First-principles data

perturbation theory for the dielectric response (r2SCAN) gives Ba2H2BrF in P3m1 a high-frequency dielectric constant ε$_{∞}$ used in the polaron model of 3.53.
perturbation theory for the dielectric response (r2SCAN) predicts that Zn$_{3}$PoBr$_{4}$ in Cm, no. 8 has a high-frequency dielectric constant ε$_{∞}$ used in the polaron model of 4.51.